bare InAs(110), surface In atom (bonded to 3 As, and to N of the adsorbate; 0.2 Å below the adsorbate-free surface's top heavy atom) beside the adsorbed product of the step Hf(NMe2)4 → Hf(NMe2)3* + NMe2*, coverage 0.64 per nm² by r2SCAN+rVV10 (remark: the product may have lower forms) -> d_min(In–As) 2.62 Å, maximum bond distance r_max(In–As) 2.72 Å, interatomic distance of the In-N bond (substrate to adsorbate) 2.10 Å
bare In0.5Ga0.5As(110), surface In atom (bonded to 3 As, and to F of the adsorbate; 0.5 Å below the adsorbate-free surface's top heavy atom) beside reacted SF6 (split into F3S (with no bond to the surface), F (on In), F (on As) and F (on Ga)), coverage 0.69 per nm² by r2SCAN+rVV10 (remark: the alloy is an ordered stand-in; other products may be lower) -> d_min(In–As) 2.58 Å, maximum bond distance r_max(In–As) 2.68 Å, interatomic distance of the In-F bond (substrate to adsorbate) 2.15 Å